Te substituting for P in Ga2SbP in P-4m2 (1 in 8) was studied in PET-MAD-S 1.6+D3(BJ) (machine-learned potential), where its ΔE_sub equals 0.2 eV.
a CoNi2Si6(001) slab in Immm, no. 71 (17.1 Å film) was studied in PBE, where its N(E) within ~0.2 eV of EF equals 0.177 states/eV per atom.
Within PBE+D3(BJ), a sheet of VSnS2Se2 in Pm, no. 6 (2 layers) is found to have a cleaving energy of 0.4 J m⁻².
V substituting for Mo in a sheet of WMoS4 (under +2% of biaxial strain in its plane, 16.7% V) was studied in vdW-DF2, where its computed ε(lowest unoccupied) − ε(highest occupied) equals 0.000 eV.